First-principles data

compound & space group & system & method & remark & result \\
\hline
monoclinic ZrO₂ & - & complex formed by a niobium-on-zirconium substitution and an yttrium-on-zirconium substitution, charge +1, spin 1/2, about C1 symmetry, nucleus: O with 2 Zr at 2.17 to 2.19 Å and 1 Y at 2.36 Å, with the most spin & PBEsol on HSE06 geometries & - & ¹⁷O A_iso -17.6 MHz; anisotropic part b of the ¹⁷O hyperfine interaction (A∥ = a_iso + 2b) -71.9 MHz; ¹⁷O nuclear quadrupole coupling e²Qq/h -8.23 MHz; integrated spin magnetization in the atom's Voronoi volume 0.498 electrons \\
m-HfO₂ & - & complex formed by a lanthanum-on-hafnium substitution and a sulfur-on-oxygen substitution, charge 0, spin 1/2, on the O site with 3 Hf at a mean 2.08 Å, about C1 symmetry, nucleus: O with 3 Hf at 2.10 to 2.15 Å, 2.55 Å from the atom with the most spin & hybrid DFT (HSE06) & this charge is never the stable one & ¹⁷O A_iso -10.7 MHz; anisotropic part b of the ¹⁷O hyperfine interaction (A∥ = a_iso + 2b) -6.63 MHz; integrated spin magnetization in the atom's Voronoi volume 0.040 electrons; s-orbital spin population in the atom's PAW sphere 0.002 electrons; p contribution to the site's PAW-sphere spin magnetisation 0.032 electrons \\
hexagonal La₂O₃ & P3̄m1, trigonal & cobalt-on-lanthanum substitution, charge -1, spin 3/2, about C3v symmetry, nucleus: O with 1 Co at 2.08 Å and 4 La at 2.33 to 3.24 Å, 2.08 Å from the atom with the most spin & DD-PBE0 on HSE06 geometries & - & ¹⁷O A_iso -11.3 MHz; anisotropic part b of the ¹⁷O hyperfine interaction (A∥ = a_iso + 2b) -2.89 MHz; ¹⁷O nuclear quadrupole coupling e²Qq/h -2.71 MHz; integrated spin magnetization in the atom's Voronoi volume 0.057 electrons \\
sinoite (Si₂N₂O) & - & manganese-on-silicon substitution, charge -2, spin 5/2, about C1 symmetry, nucleus: O with 1 Si at 1.56 Å and 1 Mn at 1.92 Å, 1.92 Å from the atom with the most spin & PBEsol on HSE06 geometries & - & ¹⁷O A_iso -4.95 MHz; anisotropic part b of the ¹⁷O hyperfine interaction (A∥ = a_iso + 2b) -0.72 MHz; ¹⁷O nuclear quadrupole coupling e²Qq/h -1.92 MHz; integrated spin magnetization in the atom's Voronoi volume 0.123 electrons \\
bixbyite In₂O₃ & - & complex formed by a tin-on-indium substitution and the oxygen self-interstitial, charge 0, spin 1/2, on the In site with 6 O at a mean 2.19 Å, about C1 symmetry, nucleus: O with 1 Sn at 2.04 Å, 1 In at 2.11 Å and 1 O at 2.14 Å, part of the defect and with the most spin & hybrid DFT (HSE06) & this charge is never the stable one & ¹⁷O A_iso -42.3 MHz; anisotropic part b of the ¹⁷O hyperfine interaction (A∥ = a_iso + 2b) -95.9 MHz; ¹⁷O nuclear quadrupole coupling e²Qq/h -10.3 MHz; asymmetry of the EFG tensor 0.71; integrated spin magnetization in the atom's Voronoi volume 0.601 electrons; s-orbital spin population in the atom's PAW sphere 0.010 electrons \\
wurtzite ZnO & P6₃mc, hexagonal & complex formed by a copper-on-zinc substitution and a magnesium-on-zinc substitution, charge 0, spin 1/2, about C1 symmetry, nucleus: O with 3 Zn at 1.96 to 1.97 Å and 1 Cu at 1.99 Å, 1.99 Å from the atom with the most spin & DD-PBE0 on HSE06 geometries & - & ¹⁷O A_iso -6.41 MHz; anisotropic part b of the ¹⁷O hyperfine interaction (A∥ = a_iso + 2b) -5.76 MHz; ¹⁷O nuclear quadrupole coupling e²Qq/h -0.80 MHz; integrated spin magnetization in the atom's Voronoi volume 0.029 electrons \\
beta-Ga₂O₃ & C2/m, monoclinic & complex formed by a beryllium-on-gallium substitution and a tin-on-gallium substitution, charge +1, spin 1/2, on the Ga site with 4 O at a mean 1.84 Å and the Ga site with 6 O at a mean 2.00 Å, about Cs symmetry, nucleus: O with 1 Be at 1.59 Å and 2 Ga at 1.83 to 1.94 Å, 2.68 Å from the atom with the most spin, mean of 2 alike & hybrid DFT (HSE06) & - & ¹⁷O A_iso -3.15 MHz; anisotropic part b of the ¹⁷O hyperfine interaction (A∥ = a_iso + 2b) -4.31 MHz; ¹⁷O nuclear quadrupole coupling e²Qq/h 5.53 MHz; asymmetry of the EFG tensor 0.44; integrated spin magnetization in the atom's Voronoi volume 0.022 electrons; s-orbital spin population in the atom's PAW sphere 0.001 electrons \\
HfZrO₄ & Pc, monoclinic & complex formed by an aluminum-on-hafnium substitution and a fluorine-on-oxygen substitution, polar orthorhombic phase, Hf and Zr in alternate (001) planes, charge +1, spin 1/2, on the O site with 2 Hf and 1 Zr at a mean 2.11 Å, about C1 symmetry, nucleus: O with 2 Zr at 2.04 to 2.16 Å and 1 Hf at 2.05 Å, 2.7 Å from the atom with the most spin & DD-PBE0 on HSE06 geometries & a lower, rearranged state exists & ¹⁷O A_iso -11.9 MHz; anisotropic part b of the ¹⁷O hyperfine interaction (A∥ = a_iso + 2b) -7.61 MHz; ¹⁷O nuclear quadrupole coupling e²Qq/h -1.50 MHz; integrated spin magnetization in the atom's Voronoi volume 0.043 electrons \\
corundum (Al₂O₃) & - & complex formed by a fluorine-on-oxygen substitution and an yttrium-on-aluminum substitution, charge 0, spin 1/2, about C1 symmetry, nucleus: O with 3 Al at 1.77 to 1.91 Å and 1 Y at 2.22 Å, 2.22 Å from the atom with the most spin & DD-PBE0 on HSE06 geometries & this charge is never the stable one & ¹⁷O A_iso -57.5 MHz; anisotropic part b of the ¹⁷O hyperfine interaction (A∥ = a_iso + 2b) -8.00 MHz; ¹⁷O nuclear quadrupole coupling e²Qq/h 2.71 MHz; integrated spin magnetization in the atom's Voronoi volume 0.070 electrons \\
argutite (GeO₂) & - & yttrium-on-germanium substitution, charge 0, spin 1/2, about Cs symmetry, nucleus: O with 2 Ge at 1.93 to 1.96 Å and 1 Y at 2.30 Å, with the most spin & hybrid DFT (HSE06) & - & ¹⁷O A_iso -51.5 MHz; anisotropic part b of the ¹⁷O hyperfine interaction (A∥ = a_iso + 2b) -121 MHz; ¹⁷O nuclear quadrupole coupling e²Qq/h -11.9 MHz; asymmetry of the EFG tensor 0.78; integrated spin magnetization in the atom's Voronoi volume 0.789 electrons; s-orbital spin population in the atom's PAW sphere 0.012 electrons \\
hafnon (HfSiO₄) & - & vanadium-on-hafnium substitution, charge 0, spin 1/2, about D2d symmetry, nucleus: O with 1 Si at 1.63 Å, 1 V at 2.05 Å and 1 Hf at 2.27 Å, 2.05 Å from the atom with the most spin, mean of 4 alike & hybrid DFT (HSE06) & - & ¹⁷O A_iso 8.41 MHz; anisotropic part b of the ¹⁷O hyperfine interaction (A∥ = a_iso + 2b) -3.50 MHz; integrated spin magnetization in the atom's Voronoi volume 0.010 electrons; s-orbital spin population in the atom's PAW sphere -0.001 electrons; p contribution to the site's PAW-sphere spin magnetisation 0.001 electrons \\
α-quartz SiO₂ & P3₂21, trigonal & complex formed by an arsenic-on-silicon substitution and a gallium-on-silicon substitution, charge -1, spin 1/2, about C1 symmetry, nucleus: O with 2 Si at 1.60 to 1.61 Å, 4.21 Å from the atom with the most spin & r²SCAN on HSE06 geometries & this charge is never the stable one; in a test radical the isotropic part was over 25% off the all-electron value & ¹⁷O A_iso -7.59 MHz; anisotropic part b of the ¹⁷O hyperfine interaction (A∥ = a_iso + 2b) -2.24 MHz \\
rutile TiO₂ & - & zinc-on-titanium substitution, charge -1, spin 1/2, about Cs symmetry, nucleus: O with 2 Ti at 2.09 Å and 1 Zn at 2.11 Å, with the most spin & PBEsol on HSE06 geometries & this charge is never the stable one & ¹⁷O A_iso -21.6 MHz; anisotropic part b of the ¹⁷O hyperfine interaction (A∥ = a_iso + 2b) -81.4 MHz; ¹⁷O nuclear quadrupole coupling e²Qq/h -7.47 MHz; integrated spin magnetization in the atom's Voronoi volume 0.569 electrons \\
ZrSiO4 & I41/amd & F on O's site next to N on O's site, charge +1, spin 1/2, about Cs symmetry, nucleus: O with 1 Si at 1.62 Å and 2 Zr at 2.13 to 2.28 Å, 2.85 Å from the atom with the most spin, mean of 2 alike & hybrid DFT (HSE06) & - & ¹⁷O A_iso -2.05 MHz; anisotropic part b of the ¹⁷O hyperfine interaction (A∥ = a_iso + 2b) -2.41 MHz; ¹⁷O nuclear quadrupole coupling e²Qq/h -2.80 MHz; asymmetry of the EFG tensor 0.84; integrated spin magnetization in the atom's Voronoi volume 0.012 electrons; p contribution to the site's PAW-sphere spin magnetisation 0.010 electrons \\
tetragonal SrTiO₃ & I4/mcm, tetragonal & complex formed by a magnesium-on-titanium substitution and an interstitial hydrogen atom, charge 0, spin 1/2, about C1 symmetry, nucleus: O with 2 Ti at 1.92 to 2.05 Å and 2 Sr at 2.66 to 2.69 Å, 2.55 Å from the atom with the most spin & r²SCAN on HSE06 geometries & this charge is never the stable one; some of the distortion may be the host's own; in a test radical the isotropic part was over 25% off the all-electron value & ¹⁷O A_iso -26.0 MHz; anisotropic part b of the ¹⁷O hyperfine interaction (A∥ = a_iso + 2b) -25.3 MHz \\
rock-salt MgO & - & iron-on-magnesium substitution, charge -1, spin 3/2, about D2h symmetry, nucleus: O with 5 Mg at 2.00 to 2.08 Å and 1 Fe at 2.23 Å, 2.23 Å from the atom with the most spin, mean of 4 alike & r²SCAN on HSE06 geometries & in a test radical the isotropic part was over 25% off the all-electron value & ¹⁷O A_iso -12.6 MHz; anisotropic part b of the ¹⁷O hyperfine interaction (A∥ = a_iso + 2b) -1.77 MHz \\
cubic Y₂O₃ & Ia3̄, cubic & complex formed by an aluminum-on-yttrium substitution and an interstitial hydrogen atom, charge 0, spin 1/2, on the Y site with 6 O at a mean 2.28 Å, about C1 symmetry, nucleus: O with 1 H at 1.90 Å and 3 Y at 2.19 to 2.21 Å, 1.9 Å from the atom with the most spin & hybrid DFT (HSE06) & this charge is never the stable one & ¹⁷O A_iso -68.9 MHz; anisotropic part b of the ¹⁷O hyperfine interaction (A∥ = a_iso + 2b) -42.6 MHz; ¹⁷O nuclear quadrupole coupling e²Qq/h -4.13 MHz; asymmetry of the EFG tensor 0.26; integrated spin magnetization in the atom's Voronoi volume 0.262 electrons; s-orbital spin population in the atom's PAW sphere 0.010 electrons \\